InSe, free-standing 2D crystal, uniaxial Δa/a$_{0}$ = +0.8%, with a the shortest lattice vector by vdW-DF-C09 (remark: doubtful) => hole conductivity effective mass (directional harmonic mean) 3.958 m0
Mn$_{2}$Rh$_{3}$Sb (P-3m1), +3% (0001) biaxial strain by DFT (r2SCAN) => density of electronic states g(E) within roughly 0.2 eV on either side of the Fermi level 0.300 states/eV per atom, spin polarization around the Fermi energy 74.74 %, largest single-site spin moment (m$_{max}$) 4.068 Bohr magnetons, E(ε) − E(0) 27.32 meV/atom, average in-plane stress (tensile positive) 9.314 GPa
Ag$_{3}$CuS$_{2}$ (I4$_{1}$/a) by DD-r²SCANH => strong-absorption onset (α = 10 μm⁻¹) 2.599 eV, optical reflectance for 589 nm light 28.91 %, n(589 nm) 3.316, optical constant k at λ = 589 nm 0.171, n(193 nm) 1.964, optical constant k at λ = 193 nm 1.705
NpSi2 (C2/c), +3% biaxial strain in the (010) plane by PET-OMat-S (machine-learned potential) => volume 19.0 Å^3/atom
ZnCuAl$_{4}$O$_{8}$ (F-43m) by DFT-PBEsol => magnetization M 0.07 μB/atom
IrSnTe$_{4}$ (P2/m) by rev-vdW-DF2 => volume 28.7 Å^3/atom
A15 V3Si (Pm-3n), +0.75% shear strain between [110] and [001] by DFT-PBEsol => density of electronic states g(E) within roughly 0.2 eV on either side of the Fermi level 1.519 states/eV per atom, E(ε) − E(0) 0.129 meV/atom, shear stress τ 0.490 GPa
La4Ru3Cu (Pmm2) by DFT (r2SCAN) => volume 23.9 Å^3/atom